Calculated properties

1. CdHg3Sn4Se4 [P3m1]: DFT-HSE06 excess enthalpy over a mechanical mixture of P3m1 HgSnSe and P3m1 CdSnSe 7.634 meV atom⁻¹